When tetragonal AuFe2Pd (space group P4/mmm, #123) is calculated with DFT-r2SCAN, the unscreened plasma energy of free electrons is 5.96 eV, the plasmonic quality −ε1/ε2 at 633 nm is 0.63, the sunlight absorbed by an opaque piece is 33 %, the daylight through a 10 nm film is 29 %, the width of hyperbolic range is 0.00 eV and the mean interband ε2 from 800 to 2500 nm is 41.

We ran DFT-r2SCAN on monoclinic InMgSn4 (space group C2/m, #12) and found that its unscreened plasma energy of free electrons is 7.44 eV, its least unscreened plasma energy over polarisations is 6.53 eV, its lowest plasmon is 12.88 eV, its plasmonic quality −ε1/ε2 at 633 nm is 1.3, its sunlight absorbed by an opaque piece is 16 % and its daylight through a 10 nm film is 16 %.

When orthorhombic Ag6SrZn6 (space group Immm, #71) is calculated with DFT-r2SCAN, the unscreened plasma energy of free electrons is 6.03 eV, the least unscreened plasma energy over polarisations is 5.86 eV, the lowest plasmon is 8.42 eV, the plasmonic quality −ε1/ε2 at 633 nm is 1.5, the sunlight absorbed by an opaque piece is 21 % and the daylight through a 10 nm film is 30 %.

When rhombohedral Ce2Ni3Os (space group R-3m, #166) is calculated with DFT-r2SCAN, the unscreened plasma energy of free electrons is 3.16 eV, the lowest plasmon is 13.67 eV, the plasmonic quality −ε1/ε2 at 633 nm is 0.10, the sunlight absorbed by an opaque piece is 36 %, the daylight through a 10 nm film is 13 % and the width of hyperbolic range is 0.00 eV.

We ran r2SCAN+rVV10 on cubic NdSb (space group Fm-3m, #225) and found that its unscreened plasma energy of free electrons is 2.28 eV, its lowest plasmon is 9.72 eV, its sunlight absorbed by an opaque piece is 60 %, its daylight through a 10 nm film is 37 % and its mean interband ε2 from 800 to 2500 nm is 12.

When SrMg6Sn2 (space group P4/mmm) is calculated with DFT-r2SCAN, the unscreened plasma energy of free electrons is 4.75 eV, the least unscreened plasma energy over polarisations is 4.59 eV, the lowest plasmon is 11.58 eV, the plasmonic quality −ε1/ε2 at 633 nm is 0.52, the sunlight absorbed by an opaque piece is 34 % and the daylight through a 10 nm film is 18 %.

When Sc3Mg3PdAu2 (space group P-62m) is calculated with DFT-r2SCAN, the unscreened plasma energy of free electrons is 3.81 eV, the least unscreened plasma energy over polarisations is 3.22 eV, the lowest plasmon is 4.54 eV, the width of clear window above plasmon is 0.00 eV, the plasmonic quality −ε1/ε2 at 633 nm is 0.66 and the sunlight absorbed by an opaque piece is 36 %.

We ran DFT-r2SCAN on orthorhombic BaIn6La (space group Pmm2, #25) and found that its unscreened plasma energy of free electrons is 3.58 eV, its least unscreened plasma energy over polarisations is 2.41 eV, its lowest plasmon is 10.83 eV, its plasmonic quality −ε1/ε2 at 633 nm is 0.24, its sunlight absorbed by an opaque piece is 35 % and its daylight through a 10 nm film is 20 %.